DFT results

We ran PET-MAD (a learned potential) on O hopping along O-Si⁴⁺-O in amorphous SiO2, model E (around 110: Si-O-Si 143° and 160°) with charge -1 and found that its form. energy (ref. atom in c-Si and same-charge host) is 4.86 eV and its reaction energy of the hop is -0.213 eV.
When the tin dopant replacing silicon at site 1 of atomic plane 3 (coordinated by 4 Si) at the interface between silicon and amorphous Ti0.50Si0.50, sample 11 is calculated with r2SCAN meta-GGA, the volume change on adding the dopant is 7.40 Å³, the residual energy (dopant removed) is -6e-05 eV and the magnitude of the residual volume change ΔV_res after dopant removal is 0.084 Å³.
We ran r2SCAN (CP2K, on a learned potential's structure, mesh: 2) on the Pb jump via Si(0)-Si(+1)-O (entry 45, Si-Si distance 2.39 Å, Si-O-Si angle 141°) in model C of the +3.2%-strained Si(110)-SiO2 interface and found that its formation energy with respect to the atom in crystalline silicon is 2.88 eV and its reaction energy of the hop is -2.11 eV.
When Si hopping along O-Si⁴⁺-O at a Si(001)/SiO2 interface, model A (around 27: Si-O-Si 148° and 154°) is calculated with PET-MAD (a learned potential), the formation energy with respect to the atom in crystalline silicon is 4.14 eV and the reaction energy of the hop is 0.0181 eV.
When a (10-13) grain boundary in Ru with S for its tight atom is calculated with LDA (CP2K, unrelaxed, minimal basis), the specific resistance is 0.3885 fΩ m².
When O2 on W(110) at -4.8% strain, with oxygen at 3/4 ML is calculated with r2SCAN (VASP, spin orbit: False), the barrier to O2 dissociation is 0.00 eV, the O2 dissociative adsorption energy E_ads is -7.15 eV and the work function of the surface without the incoming O2 is 6.21 eV.
When interstitial P in the amorphous film of an a-Ti0.50Si0.50/Si contact (site 3, 1 Ti and 6 Si neighbors, sample 22) is calculated with r2SCAN meta-GGA, the volume change on adding the dopant is 8.35 Å³, the residual energy (dopant removed) is 0.00066 eV and the magnitude of the residual volume change ΔV_res after dopant removal is 0.11 Å³.
We ran a tunnelling model on HSE06 + SOC on B for Ge in plane 1 (site 3, with 1 Ti, 2 Ge and 1 Si as neighbours) at a contact of amorphous Ti0.33(Si,Ge)0.67 on Si0.5Ge0.5, sample 2 and found that its log10 of the specific contact resistance in Ω cm² is -8.81.
When a Σ3(111) grain boundary in Mo with C in hole 1 and C in hole 3 is calculated with r2SCAN (CP2K, on a learned potential's structure), the specific resistance is 1.160 fΩ m².
We ran PET-MAD (a learned potential) on a -2%-strained platinum (111) surface with adsorbed O atoms and found that its E_ads(O) at 1/4 ML is -1.95 eV, its differential adsorption energy of oxygen on going from 1/4 to 1/2 monolayer is -1.13 eV, its incremental adsorption energy of O from 1/2 to 1 ML coverage is 0.182 eV and its frequency of the oxygen vibration normal to the surface at 1/4 ML coverage is 475 cm⁻¹.
When a Σ27(115) grain boundary in Co with S in hole 1 is calculated with PET-OMATPES (a learned potential), the average segregation energy per defect is -1.10 eV, the GB energy is 0.107 J/m^2 and the excess volume V_ex is 0.877 Å.
When B hopping along O-Si⁴⁺-O at a thick Si(001)/SiO2 interface, model F (around 3: Si-O-Si 122° and 130°) at +4.0% strain is calculated with PET-MAD (a learned potential), the formation energy with respect to the atom in crystalline silicon is 3.10 eV and the reaction energy of the hop is -1.59 eV.
When oxygen chemisorbed on a one-atom-thick iron overlayer on rhodium on the (111) face of iridium at +1 percent strain is calculated with r2SCAN (our DFT code), the E_ads(O) at 1/4 ML is -4.16 eV, the differential adsorption energy of oxygen on going from 1/4 to 1/2 monolayer is -2.98 eV, the incremental adsorption energy of O from 1/2 to 1 ML coverage is -2.00 eV and the ΔΦ at 1/4 ML is 0.32 eV.
We ran r2SCAN (our DFT code, on a learned potential's structure) on a Σ = 5 (310) CSL boundary in Cu containing one tight-site vacancy per 2-fold cell and found that its specific resistance is 0.1642 fΩ m².
We ran CCSD(T) at the basis limit on the insertion of Al(CH3) into H3Si-SH and found that its E(separated reactants) − E(complex) is 14.08 kJ mol⁻¹, its insertion barrier ΔE‡ is 44.45 kJ mol⁻¹ and its energy of reaction is -178.32 kJ mol⁻¹.
When the indium dopant replacing silicon at site 1 of atomic plane 5 (coordinated by 4 Si) at the interface between silicon and amorphous Ti0.50Si0.50, sample 10 is calculated with a tunnelling model on r2SCAN (VASP, relaxed), the log10 of the specific contact resistance in Ω cm² is -9.35.